Crystal	Space group	Theory	Result
La3Ge2Cl	Immm, #71	r²SCAN	formation energy per atom -1.41 eV/atom
La4O4S3	Amm2, #38	HSE	theoretical electronic band gap 3.40 eV
TaMoTe4	Pmn21, #31	optB86b-vdW	cell volume per atom 25.8 Å^3/atom
Na2ZnGeSe4	I-4, #82	r²SCAN	ρ 3.94 g/cc; E_compound − E_competing phases 15 meV per atom; crystal binding energy relative to isolated atoms 3.08 eV/atom